Within r2SCAN+rVV10, hexagonal MnSe2 [No. 194] (remark: not the ground state) is found to have an enthalpy of formation of -0.54 eV per atom. In experiments on MnSe2 (Pa-3), the formation enthalpy is -40 kcal/mol, or -0.578 eV/atom.

Within PET-OMat-S+D3(BJ) (machine-learned potential), orthorhombic Al3Co3VNb2Li3 [No. 44] is found to have an enthalpy of formation of -0.36 eV per atom.